Simulation summary

monomeric trimethylaluminum on bare W(110) (0.88 intact molecules per nm²) was studied in r2SCAN+rVV10 (remark: at best metastable, as a reacted form is lower in r2SCAN+rVV10), where its length of the shortest adsorbate-to-surface Al-W bond equals 2.69 Å, its length of the shortest adsorbate-to-surface C-W bond equals 2.56 Å, its length of the shortest adsorbate-to-surface H-W bond equals 2.18 Å, its largest change in Al-C bond length on adsorption equals 0.058 Å and its largest change in C-H bond length on adsorption equals 0.031 Å.